Computed values

When MnNi2V2O8 in Cmce, #64 is calculated with PBE+U, the maximum local spin moment is 4.550 Bohr magnetons. We ran PBE+U on Rb2NaNiF6 in Fm-3m and found that its maximum local spin moment is 2.330 Bohr magnetons. When ScGe2GaTe5 in P3m1, #156 (+2% biaxial (0001) strain at constant perpendicular cell length) is calculated with LDA, the density of states within about 0.2 eV of the Fermi energy is 0.441 states/eV per atom. We ran B3LYP on CsKPtF6 in F-43m, #216 (uniaxial ε_[111] = +3%, ε_⊥ = 0) and found that its theoretical min. direct gap is 5.123 eV.